First-principles data

Pd4Ba5As4 (space group Immm), (010) face by DFT (r2SCAN) → surface energy 0.31 J m⁻²